transition-state theory on rev-vdW-DF2//r2SCAN+rVV10 gives bis(ethylcyclopentadienyl)ruthenium adsorbed on a full inhibitor layer of (diethylamino)trimethylsilane (bound by SiMe3(NEt2) + H* → SiC3H9* + C4H11N; 0.7 per nm²) on methylated a-SiO₂ representing SiOCH, with surface densities of 2.8 nm⁻² for Si-CH₃ and 1.4 nm⁻² for OH (1.45 nm² supercell, gas pressure 10 Pa) (remark: not checked against measurements; one patch of a glass that a learned potential made; the slab may have a lower form; with estimated vibrations) a log10 θ_mol,eq (fractional, non-reactive) at 250 °C of -8.3.